Calculated properties

When the reaction Ni(dmap)2* → Ni(CH3N(CH3)CHCH(CH3)O)(dmap)* + H* on Ni/Si-terminated NiSi(111) (dmap: 1-dimethylamino-2-propoxide) is calculated with rev-vdW-DF2 (remark: the barrier may be far too high, as the path may not begin at the reactant's lowest pose), the imaginary frequency of the transition state (magnitude, rigid slab) is 1191 cm-1, the q_Bader(ads) at the TS is -2.04 e and the ZPE correction to the forward barrier is -0.17 eV.

We ran rev-vdW-DF2 on the reaction Ni(iPr-amd)2* → Ni(CH3CH(CH2)NC(CH3)NCH(CH3)CH3)(iPr-amd)* + H* on Al/Ni-terminated NiAl(110) precovered with 21.9 Ni per nm² (1.64 nm² cell, iPr-amd: N,N'-diisopropylacetamidinate) (remark: the barrier may be far too high, as the path may not begin at the reactant's lowest pose; the surface itself rearranges; the program warned about an electronic state) and found that its imaginary frequency of the transition state (magnitude, rigid slab) is 813 cm-1, its q_Bader(ads) at the TS is -0.57 e and its ZPE correction to the forward barrier is -0.19 eV.